Calculated properties

Si: silicon with 2 O and 1 H added, in charge state −1, structure 3415a7
functional: PBEsol
total energy change from the initial state: 0.59 eV

Ge: germanium with 1 B, 1 C and 1 H added, and 2 Ge removed, structure 87a37b
functional: PBEsol
total energy change from the initial state: -0.42 eV